{"formula": "Ru(0001) (clean surface)", "case": "HfCl4 adsorbed on a full inhibitor layer of 1,2,4-triazole (bound by triazole → C2H3N3*; 3.8 per nm²), less one molecule per cell,, slab cell with a surface area of 1.57 nm²", "xc": "r2SCAN+rVV10", "nearest-neighbor distance from the molecule's Cl to surface Ru [Å]": 2.44, "nearest-neighbour distance from the molecule's Hf to inhibitor N [Å]": 2.07, "elevation of the precursor's Hf above the highest non-hydrogen atom of the undisturbed layer [Å]": 0.3, "net molecular charge in the adsorbed state (Bader partitioning) [e]": -0.18}